DFT results

Ti2PtAl5 in P2 | PW91 | average DOS within approximately ±0.2 eV of the Fermi level 0.566 states/eV per atom
Nb₂Si₃C₅ in No. 160 | revPBE | average DOS within approximately ±0.2 eV of the Fermi level 0.395 states/eV per atom
AlCu in No. 221, at a pressure of 6 GPa | optB86b-vdW | average DOS within approximately ±0.2 eV of the Fermi level 0.307 states/eV per atom
PtCu₃ in No. 221 | DFT-PBE | average DOS within approximately ±0.2 eV of the Fermi level 0.444 states/eV per atom | GH 53.78 GPa | isotropic Young's modulus in the Voigt–Reuss–Hill (VRH) scheme 145.7 GPa | elastic stiffness c11 209.0 GPa | elastic stiffness c12 145.8 GPa | elastic stiffness c44 76.80 GPa
Ag₆GaSb in No. 25, -0.75% [100] uniaxial strain | PBE+D4 | average DOS within approximately ±0.2 eV of the Fermi level 0.291 states/eV per atom
MoC in P63/mmc | LAK | average DOS within approximately ±0.2 eV of the Fermi level 0.381 states/eV per atom
Ti4CN in I-4m2, +0.5% biaxial strain in the (001) plane | optB88-vdW | average DOS within approximately ±0.2 eV of the Fermi level 0.550 states/eV per atom
TiNi₂Cu in No. 225 | DFT (LDA) | average DOS within approximately ±0.2 eV of the Fermi level 0.913 states/eV per atom | average vF 3.355 10⁵ m/s